First-principles data

Crystal  Space group  System  experiment  Theory  Result
AlB2-type TiB2  P6/mmm  -  density 4.52 g/cm³ (AlB2 type, X-ray density), cohesive energy 6.426 eV per atom  r2SCAN+rVV10  ρ 4.53 g/cm3; cohesion energy 6.95 eV atom⁻¹; DOS at EF 0.122 per eV per atom
Ge2Mg2Th  P4/mmm, #123  -  -  r2SCAN  calculated energy band gap 0.00 eV
Heusler AlCu2Zr  -  (311) surface  -  r2SCAN+rVV10  surface energy σ 2.17 J m⁻²
OS15Zn16  I-43m, #217  -  -  r2SCAN  ρ 4.22 g/cm3; energy above the lowest-energy combination of other phases 19 meV per atom; cohesion energy 3.21 eV atom⁻¹